Calculated properties

At the DFT (PBE) level, cubic perovskite SrCoO₃ (Pm3̄m) shows an average DOS within approximately ±0.2 eV of the Fermi level of 0.683 states/eV per atom, a spin polarisation near the Fermi level of -74.33 % and a maximum spin magnetic moment on a single atom of 1.858 Bohr magnetons. In experiments on it, the ordered moment is 2.5 μB (cubic perovskite, single crystal, for Co, high-pressure synthesis).
According to PBEsol+D3(BJ), AuSn2Sb2 (C222) (-0.75% uniaxial strain along [100]) has an average DOS within approximately ±0.2 eV of the Fermi level of 0.470 states/eV per atom.
At the rev-vdW-DF2 level, 211 MAX phase Zr₂AlC shows an average DOS within approximately ±0.2 eV of the Fermi level of 0.330 states/eV per atom.
According to DFT-LDA, rutile IrO₂ (ε_biax = +0.5% in the (110) plane) has an average DOS within approximately ±0.2 eV of the Fermi level of 0.501 states/eV per atom.
According to r2SCAN meta-GGA, IrPt₃Ge₂Si₂ (Pm) (ε_biax = +2% in the (001) plane) has an average DOS within approximately ±0.2 eV of the Fermi level of 0.260 states/eV per atom.
At the r2SCAN meta-GGA level, La₂MnAlO₆ (P4/mmm) (at 12 GPa) shows an average DOS within approximately ±0.2 eV of the Fermi level of 0.082 states/eV per atom.
According to DFT (PBEsol), Zr₂CN (P4/mmm) (uniaxial [001] strain of -3%) has an average DOS within approximately ±0.2 eV of the Fermi level of 0.245 states/eV per atom, a ⟨vF⟩ of 8.096 10⁵ m/s, a strain energy Es of 19.51 meV atom⁻¹ and a uniaxial stress (tension positive) of -17.70 GPa.
At the LAK level, ordered Hf₀.₂Ti₀.₈N (I4/m) shows an average DOS within approximately ±0.2 eV of the Fermi level of 0.450 states/eV per atom.
According to vdW-DF-cx, Sn₃PbSi (R3m) (lattice parameters set to Sn₃GeSi values) has an average DOS within approximately ±0.2 eV of the Fermi level of 0.109 states/eV per atom.
According to r2SCAN meta-GGA, TaW₂N₃ (I4/mmm) has an average DOS within approximately ±0.2 eV of the Fermi level of 0.512 states/eV per atom.
At the r2SCAN meta-GGA level, YPt₂Ga₂ (I4/mmm) shows an average DOS within approximately ±0.2 eV of the Fermi level of 0.457 states/eV per atom.
At the DFT (PBE) level, HfCr₂N₃ (I4/mmm) shows an average DOS within approximately ±0.2 eV of the Fermi level of 0.364 states/eV per atom, a spin polarisation near the Fermi level of 26.49 % and a maximum spin magnetic moment on a single atom of 2.397 Bohr magnetons.
According to r2SCAN meta-GGA, Ag₂Cu₃Se₄ (P4̄3m) (ε_biax = +1.6% in the (001) plane) (remark: doubtful) has an average DOS within approximately ±0.2 eV of the Fermi level of 0.736 states/eV per atom.
According to DFT (PBEsol), ThDy (Pm3̄m) (remark: not the ground state) has an average DOS within approximately ±0.2 eV of the Fermi level of 4.043 states/eV per atom, a ⟨vF⟩ of 1.492 10⁵ m/s, a spin polarisation near the Fermi level of -64.91 %, an elastic stiffness coefficient c11 of 4.63 GPa, an elastic stiffness coefficient c12 of 62.45 GPa and an elastic stiffness coefficient c44 of 48.57 GPa.
At the optB88-vdW level, ZrTiSi2 (Pmmm) (at 12 GPa) shows an average DOS within approximately ±0.2 eV of the Fermi level of 0.470 states/eV per atom and a ⟨vF⟩ of 5.088 10⁵ m/s.
According to PW91, BaPbO₂S (P4/mmm) (at 4.5 GPa) (remark: doubtful) has an average DOS within approximately ±0.2 eV of the Fermi level of 0.237 states/eV per atom.